First-principles data

Compound & Symmetry & Functional & Result \\
\hline
Y$_{2}$La$_{2}$Ca & P4/mbm, no. 127 & r²SCAN & average Bader volume of Ca 20.5 Å3; average Bader volume of La 42.1 Å3; average Bader volume of Y 39.8 Å3 \\
PdNi$_{2}$As & Cmcm, no. 63 & r²SCAN & average Bader volume of Ni 11.0 Å3; average Bader volume of Pd 16.0 Å3; average Bader volume of As 13.6 Å3 \\
PtBa$_{8}$Si$_{2}$O$_{14}$ & C2/m, no. 12 & r²SCAN & average Bader volume of Ba 23.6 Å3; average Bader volume of Pt 12.6 Å3; average Bader volume of Si 2.8 Å3; average Bader volume of O 15.3 Å3 \\
PbAgCl$_{3}$ & Cm, no. 8 & r2SCAN+rVV10 & average Bader volume of Ag 19.8 Å3; average Bader volume of Pb 24.0 Å3; average Bader volume of Cl 30.3 Å3 \\